formula & symmetry & case & theory & remark & surface energy [J/m²] & expt. \\
\hline
BaIr₂ & P4₃32, #212 & (001) surface plane, thickness t = 6.7 Å & HSE06 & doubtful: it includes the strain energy of another functional's geometry & 1.29 & - \\
La2Se3 & P21/m & (001) surface, 8.4 Å film & PET-MAD-S 1.6 (machine-learned potential) & - & 0.96 & - \\
PbClI & P4/nmm, #129 & (100) surface plane, thickness t = 11.8 Å & r2SCAN & - & 0.14 & - \\
Ti4AlC2S & P-6m2 & (11-20) surface, 6.2 Å film & GAM & doubtful: it includes the strain energy of another functional's geometry & 2.25 & - \\
MgLaSn & I4/mmm, #139 & (100) surface plane, thickness t = 4.5 Å & r2SCAN & - & 1.00 & - \\
Ru₃Ir₂Ni & P3m1, #156 & (112̄0) surface plane, thickness t = 8.1 Å & HSE06 & doubtful: it includes the strain energy of another functional's geometry & 3.35 & - \\
FeNi₂ & I4₁/amd, #141 & (001) surface plane, thickness t = 10.5 Å & r2SCAN & - & 2.46 & - \\
Ag₂HgSnS₃Te & Cm, #8 & (010) surface plane, thickness t = 16.3 Å & r2SCAN+D3(BJ)-ATM+SOC & doubtful: it includes the strain energy of another functional's geometry & 0.39 & - \\
Ta₂WB₂ & P4/mbm, #127 & (100) surface plane, thickness t = 15.2 Å & AM05 & doubtful: it includes the strain energy of another functional's geometry & 4.21 & - \\
TiMnIrZn & F4̄3m, #216 & (110) surface plane, thickness t = 4.2 Å & PBEsol+SOC & doubtful: it includes the strain energy of another functional's geometry & 1.96 & - \\
Sc₂IrO₆ & P4₂/mnm, #136 & (001) surface plane, thickness t = 9.3 Å & PBEsol & - & 1.45 & - \\
NiAl₄ & I4/mmm, #139 & (110) surface plane, thickness t = 3.9 Å & HISS & doubtful: it includes the strain energy of another functional's geometry & 1.48 & - \\
TaNi₂Al₅ & I4/mmm, #139 & (100) surface plane, thickness t = 9.8 Å & r2SCAN & - & 1.86 & - \\
LiNd₂O₃H & Immm, #71 & (010) surface plane, thickness t = 7.3 Å & PBEsol & - & 0.99 & - \\
MgSc₄PdCu₂ & R3̄m, #166 & (112̄0) surface plane, thickness t = 9.3 Å & PBEsol & - & 1.27 & - \\
silver copper sulfide (AgCuS) & Pnma, #62 & (100) surface plane, thickness t = 7.9 Å & r2SCAN & - & 0.69 & - \\
Sb₄Te₃ & R3̄m, #166 & (112̄0) surface plane, thickness t = 10.8 Å & r2SCAN+D4 & doubtful: it includes the strain energy of another functional's geometry & 0.54 & - \\
Mo₃CoNi₂Si₃ & Imm2, #44 & (100) surface plane, thickness t = 3.7 Å & HSE06 & doubtful: it includes the strain energy of another functional's geometry & 1.77 & - \\
Sc₃RhNi₂ & P4/mmm, #123 & (110) surface plane, thickness t = 6.6 Å & PET-OMat-S (machine-learned potential) & - & 1.34 & - \\
ErVO4 & I41/a & (001) surface, 11.0 Å film & PBEsol & doubtful: the run may have ended in a false, metastable or unconverged electronic or spin state & 0.71 & - \\
Zn₂OSe & I4̄2d, #122 & (110) surface plane, thickness t = 7.2 Å & HSE12 & doubtful: it includes the strain energy of another functional's geometry & 0.50 & - \\
Rh₂AgZn₃ & Cmmm, #65 & (010) surface plane, thickness t = 12.7 Å & PBEsol & - & 1.86 & - \\
CdBiS2Cl & C2/m & (110) surface, 11.3 Å film & LDA & doubtful: it includes the strain energy of another functional's geometry & 0.43 & - \\
CsAcTe₂ & R3̄m, #166 & (112̄0) surface plane, thickness t = 9.7 Å & PBEsol & - & 0.45 & - \\
ScIrCoIn & F4̄3m, #216 & (110) surface plane, thickness t = 4.4 Å & r2SCAN+SOC & - & 1.37 & - \\
V5GaGe2 & I4/mcm & (101) surface, 8.5 Å film & HSE06 & doubtful: it includes the strain energy of another functional's geometry & 2.02 & - \\
Rh₃Zn₂Al & Cmmm, #65 & (010) surface plane, thickness t = 18.9 Å & HSE06 & doubtful: it includes the strain energy of another functional's geometry & 2.13 & - \\
Co₃Ni & I4/mmm, #139 & (100) surface plane, thickness t = 7.0 Å & BLYP & doubtful: it includes the strain energy of another functional's geometry & 2.05 & - \\
CuAsO₄ & I4₁md, #109 & (110) surface plane, thickness t = 9.0 Å & TM & doubtful: it includes the strain energy of another functional's geometry & 0.59 & - \\
cadmium oxide (CdO) & P6₃/m, #176 & (0001) surface plane, thickness t = 3.7 Å & PBEsol & - & 0.58 & CdO (Fm-3m): mean surface energy = 0.5 J/m² (rough surface enthalpy from heat of dissolution of powder, heat of solution calorimetry) \\
ZnInGeAs₃ & Cm, #8 & (010) surface plane, thickness t = 6.1 Å & MACE-MPA-0 (machine-learned potential) & - & 0.46 & - \\
TaNb₂Si₆ & C222, #21 & (001) surface plane, thickness t = 6.6 Å & MS-B86bl & doubtful: it includes the strain energy of another functional's geometry & 2.36 & - \\